Calculated properties

crystal & space group & case & method & remark & result \\
\hline
Ag3Pd overlayer on Pd(111) (+2% strain, 150 °C) & - & - & VASP (RPBE) & - & E_exch with layer 2 (minimum) 0.09 eV; adsorption energy per adsorbed CO -1.27 eV; metal–CO stretching wavenumber at the top site 438 cm-1; C–O stretching frequency of atop CO 2040 cm-1 \\
rhombohedral Cr2BaTl2O8 & R-3m & - & r2SCAN (on a learned potential's structures, which DFT didn't relax again where its forces were small, with any size correction from that potential's own relaxations) & - & Cu interstitial migration barrier 0.28 eV \\
tetragonal Mo2MgS7 & P-42_1m & (001) facet & r2SCAN+rVV10 & - & E_surf 0.10 J m⁻² \\
tetragonal Rh4CaCsGe4 & P4/mmm & (001) facet, alternative termination & r²SCAN & - & E_surf 0.51 J m⁻² \\
TiN on 2.4 nm HfO2 and 0.5 nm SiO2, cap plane with 1 Al and 2 Zr, oxygen plane with 3 vacant, contact plane with 4 vacant, second plane with 3 O & - & - & PBEsol rigid separation & - & work of separation 7.19 J m⁻² \\
Ga-doped Ge (10^20.05 cm⁻³) grown at 900 °C & - & - & our DFT code (r2SCAN) & an upper limit & log10 of the compensating charge concentration in cm⁻³ 12 \\
Bi2InS4Cl & C2/m & (001) surface & vdW-DF3-opt2 & - & E_surf 0.39 J m⁻² \\
monoclinic Al3BO6 & P2_1 & - & HSE06 & - & calculated energy gap 7.69 eV \\
cubic In3Pa & Pm-3m & (100) facet & r2SCAN+rVV10 & - & E_surf 1.34 J m⁻² \\
NdRu2P2 & I4/mmm & - & r²SCAN & - & heat of formation -1.11 eV/atom \\
tetragonal Ti2NdRbO6 & P4/mmm & - & a learned potential, on slabs that it relaxed and DFT didn't & - & area-weighted surface energy of the Wulff shape (MLIP-relaxed slabs, no DFT relaxation) 0.61 J m⁻²; area fraction of the dominant facet family in the Wulff shape (MLIP-relaxed slabs, no DFT relaxation) 42 %; flatness of the Wulff polyhedron based on surface slabs relaxed only with a machine-learned force field 2.31; equilibrium morphology elongation (slabs optimised with an ML potential, not with DFT) 1; ECS sphericity from MLFF-relaxed slabs without DFT relaxation 0.82 \\
Li3OCl & Pm-3m & - & r²SCAN & - & STH binding energy 0.79 eV; depth of the in-gap state of the self-trapped hole 2.16 eV \\
hexagonal MoNb2B6 & P6/mmm & - & r²SCAN & - & mean atomic volume 9.1 Å³/atom \\
tetragonal ZrRb4O4 & P-42_1c & - & r²SCAN & - & mean atomic volume 22.3 Å³/atom \\
C-doped Al22Ga22B4N48 & - & - & VASP (PBEsol, Makov-Payne) & - & depth of the (+/−) level 0.266 eV; effective correlation energy U 0.408 eV \\
NC-terminated Si-face 3C-SiC(111) under −1% strain & - & - & our DFT code (r2SCAN) & - & surface ionization potential 10.3 eV; vacuum level relative to the conduction band minimum 8.64 eV \\